Calculated properties

Crystal, Symmetry, Functional, Distance to the next valence band [eV]
SrHoIO6, P-31c, DFT-r2SCAN, 0.00
Cd4HgF10, R-3m, DFT-r2SCAN, 0.00
ScCuRaS3, Cmcm, DFT-r2SCAN, 0.11
V2PmPrO8, I-4m2, DFT-r2SCAN, 0.00
SnNa2O3, C2/c, DFT-r2SCAN, 0.00
BiF3, Cmcm, DFT-r2SCAN, 0.00
hexagonal La2O3, -, DFT-r2SCAN, 0.08
ZnBiRbO3, P21/m, DFT-r2SCAN, 0.28
Mo2LaCsO8, P-3m1, DFT-r2SCAN, 0.00
LiBeInBr4, P21/m, r2SCAN+rVV10, 0.00
C7H5N3OS, P21/c, r2SCAN+rVV10, 0.00
Ag2SrGeSeS3, P1, DFT-r2SCAN, 1.71
RbTlSbF5, Cmcm, DFT-r2SCAN, 0.06
RhPSe, P213, DFT-r2SCAN, 0.06
Li2BaGeTe3S, Cm, r2SCAN+rVV10, 0.65
C26H6F10N2, P-1, r2SCAN+rVV10, 0.07
AlRbBr6, P1, r2SCAN+rVV10, 0.01
YAgCr2O8, I-4m2, DFT-r2SCAN, 0.35
PbK2GeCl6, R3, r2SCAN+rVV10, 1.25
Bi2PmCs3Te6, C2/m, r2SCAN+rVV10, 0.00
In2ErTlBr6, R3, r2SCAN+rVV10, 0.07
Ac2Te2S, Cmc21, r2SCAN+rVV10, 0.07
Ca3AsN, Pm-3m, DFT-r2SCAN, 0.00
Ga3Sc2La3O12 garnet, -, DFT-r2SCAN, 0.00
Cs2SnBr2Cl2, I4/mmm, r2SCAN+rVV10, 2.36
Rb2H2Te, C2/c, r2SCAN+rVV10, 0.00
AuLaCaSe3, Cmcm, r2SCAN+rVV10, 0.02
Ca2Pb3As3O12Cl, P63/m, DFT-r2SCAN, 0.00
Sc(H2PO4)3, R3c, DFT-r2SCAN, 0.00
Bi2ZnCa2, Cmc21, r2SCAN+rVV10, 0.07
Te4O9, R-3, r2SCAN+rVV10, 0.02
RhBa2TeO6, R-3m, DFT-r2SCAN, 0.95